{"compound": "orthorhombic TlLi₂", "space_group": "Cmcm, No. 63", "system": "substitutional Ag on the Tl site, 1/12 substitution", "method": "r²SCAN+SOC", "substitution energy [eV]": 0.5}
{"compound": "monoclinic Ga₅In₂P₄As₃", "space_group": "Cm, No. 8", "system": "substitutional Sn on the Ga site (site 2 of 5), 1/10 substitution", "method": "r2SCAN", "remark": "doubtful", "substitution energy [eV]": 1.7}
{"compound": "hexagonal Ta₃CN₂", "space_group": "P6̄m2, No. 187", "system": "substitutional H on the N site (site 1 of 2), 1/16 substitution", "method": "PBEsol", "substitution energy [eV]": 4.1}
{"compound": "triclinic TiN₃Cl₃", "space_group": "P1̄, No. 2", "system": "substitutional I on the Cl site (site 2 of 3), 1/12 substitution", "method": "PET-OMat-S+D3(BJ) (machine-learned potential)", "substitution energy [eV]": 1.1}
{"compound": "triclinic Hg₇Se₂Te₅", "space_group": "P1, No. 1", "system": "substitutional Sb on the Hg site (site 5 of 7), 1/14 substitution", "method": "LDA", "remark": "doubtful: it includes the strain energy of another functional's geometry", "substitution energy [eV]": 1.4}
{"compound": "orthorhombic PtMoHf₂Si₂", "space_group": "Pmc2₁, No. 26", "system": "substitutional Sn on the Si site (site 1 of 2), 1/8 substitution", "method": "r2SCAN", "substitution energy [eV]": 1.6}
{"compound": "triclinic Ba₄PI₅", "space_group": "P1̄, No. 2", "system": "substitutional Cl on the I site (site 3 of 3), 1/15 substitution", "method": "PBEsol", "substitution energy [eV]": -0.9}
{"compound": "RbLiZnO2", "space_group": "I-4m2", "system": "Cd substituting for Li, 1 in 5", "method": "r2SCAN", "remark": "doubtful", "substitution energy [eV]": 4.4}
{"compound": "monoclinic WTa₇C₄", "space_group": "Pm, No. 6", "system": "substitutional Mo on the Ta site (site 5 of 7), 1/14 substitution", "method": "r²SCAN+SOC", "remark": "doubtful: it includes the strain energy of another functional's geometry", "substitution energy [eV]": 1.0}
{"compound": "monoclinic In₂ScN₃", "space_group": "Cc, No. 9", "system": "substitutional Pb on the In site (site 2 of 2), 1/12 substitution", "method": "PBEsol", "substitution energy [eV]": 1.9}
{"compound": "triclinic Ga₃In₃P₂As₄", "space_group": "P1, No. 1", "system": "substitutional Si on the As site (site 3 of 4), 1/8 substitution", "method": "r2SCAN", "substitution energy [eV]": 1.6}
{"compound": "1T-PtSe₂", "system": "substitutional Cd on the Pt site, 1/9 substitution", "method": "r²SCAN+D3(BJ)", "substitution energy [eV]": 0.8}
{"compound": "rhombohedral LaSrAsSe", "space_group": "R3m, No. 160", "system": "substitutional Bi on the Se site, 1/7 substitution", "method": "PBEsol", "substitution energy [eV]": 3.2}
{"compound": "tetragonal Sn₂InMg₉", "space_group": "P4/mmm, No. 123", "system": "substitutional Tl on the In site, 1/4 substitution", "method": "PET-OMat-S (machine-learned potential)", "substitution energy [eV]": 0.1}
{"compound": "tetragonal Al₃Ni₄Hf", "space_group": "P4/mmm, No. 123", "system": "substitutional Ga on the Al site (site 3 of 3), 1/12 substitution", "method": "PET-OMat-S (machine-learned potential)", "substitution energy [eV]": 0.6}
{"compound": "tetragonal ZnCu₅O₈", "space_group": "I4̄m2, No. 119", "system": "substitutional Li on the Cu site (4-fold site), 1/10 substitution", "method": "HSE06", "remark": "doubtful: it includes the strain energy of another functional's geometry", "substitution energy [eV]": -1.0}
{"compound": "CdSiSb2", "space_group": "I-42d", "system": "V substituting for Si, 1 in 8", "method": "SCAN+rVV10", "remark": "doubtful: it includes the strain energy of another functional's geometry", "substitution energy [eV]": 0.7}
{"compound": "tetragonal La₂SrS₂F₄", "space_group": "I4/mmm, No. 139", "system": "substitutional Bi on the S site, 1/8 substitution", "method": "PBEsol+D3(BJ)", "remark": "doubtful: it includes the strain energy of another functional's geometry", "substitution energy [eV]": 5.3}
{"compound": "cubic CdNi₄Pr", "space_group": "F4̄3m, No. 216", "system": "substitutional Ga on the Cd site, 1/4 substitution", "method": "PBEsol", "substitution energy [eV]": -0.5}
{"compound": "CrMnPd6", "space_group": "P4/mmm", "system": "Zn substituting for Mn, 1 in 4", "method": "PBEsol", "substitution energy [eV]": -0.7}
{"compound": "β-MoB₂", "system": "substitutional Sc on the Mo site, 1/8 substitution", "method": "HSE06", "remark": "doubtful: it includes the strain energy of another functional's geometry", "substitution energy [eV]": -0.7}
{"compound": "monoclinic RhNb", "space_group": "P2/m, No. 10", "system": "substitutional Pt on the Rh site (site 2 of 2), 1/12 substitution", "method": "PET-MAD-S 1.6 (machine-learned potential)", "substitution energy [eV]": -0.5}
{"compound": "triclinic Sn₂ZrHf₂Se₁₀", "space_group": "P1̄, No. 2", "system": "substitutional Sb on the Se site (next to 1 Hf and 2 Sn), 1/20 substitution", "method": "rVV10", "substitution energy [eV]": 0.7}
{"compound": "tetragonal AlRh₅Mg₂B₂", "space_group": "P4/mbm, No. 127", "system": "substitutional Ga on the B site, 1/8 substitution", "method": "r2SCAN", "substitution energy [eV]": 1.4}
{"compound": "tetragonal Nb₄Ta₃Zr", "space_group": "P4/mmm, No. 123", "system": "substitutional Na on the Zr site, 1/4 substitution", "method": "r²SCAN+SOC", "remark": "doubtful: it includes the strain energy of another functional's geometry", "substitution energy [eV]": 2.6}
{"compound": "hexagonal Ti₄N₂PSb", "space_group": "P6̄m2, No. 187", "system": "substitutional C on the P site, 1/4 substitution", "method": "HSE06", "remark": "doubtful: it includes the strain energy of another functional's geometry", "substitution energy [eV]": 2.5}
{"compound": "tetragonal SnIrRuTi", "space_group": "I4̄m2, No. 119", "system": "substitutional Al on the Sn site, 1/8 substitution", "method": "vdW-DF2", "remark": "doubtful: it includes the strain energy of another functional's geometry", "substitution energy [eV]": -2.0}
{"compound": "FeSi-type RuSi", "system": "substitutional Te on the Si site, 1/16 substitution", "method": "r²SCAN+rVV10", "substitution energy [eV]": 3.3}
{"compound": "trigonal AlAgS₂", "space_group": "P3m1, No. 156", "system": "substitutional Pb on the Al site, 1/9 substitution", "method": "AM05", "remark": "doubtful: it includes the strain energy of another functional's geometry", "substitution energy [eV]": 3.0}
{"compound": "Ti3AlN2", "space_group": "P63/mmc", "system": "Mn substituting for Ti (6-fold site), 1 in 24", "method": "PBEsol", "substitution energy [eV]": 3.7}
{"compound": "rhombohedral Al₅NiTi", "space_group": "R3m, No. 160", "system": "substitutional Zr on the Ti site, 1/4 substitution", "method": "r²SCAN+SOC", "substitution energy [eV]": 0.4}
{"compound": "beta-Ta₂N", "system": "substitutional Ge on the Ta site, 1/18 substitution", "method": "PBEsol", "substitution energy [eV]": 3.0}